Simulation summary

Crystal; System; Method; Mean Er-C bond length [Å]; Shortest intermolecular C-H contact [Å]; Shortest intermolecular H-H contact [Å]; Shortest intermolecular C-C contact [Å]
solid Er(C5H4SiMe3)3 (C5H4SiMe3 has SMILES C[Si](C)(C)c1cc[cH-]c1); molecular crystal, space group Pbca, 8 formula units per primitive cell, an ordered model of a disordered crystal; rev-vdW-DF2; 2.666; 2.69; 2.18; 3.47